- 2H-molybdenum(IV) selenide, Na-on-Mo substitution: DD-RSH-CAM (remark: this charge state isn't settled) shortest Na–Se separation, defect charge -3 2.66 Å, Na off-site displacement, q = -3 0.05 Å
- GeAsSe (space group Pnna, No. 52), Na interstitial: HSE shortest Na–Se separation, defect charge +1 2.74 Å